Computed values

CrO in P42/mmc / r²SCAN / net magnetic moment 0.0 μB per atom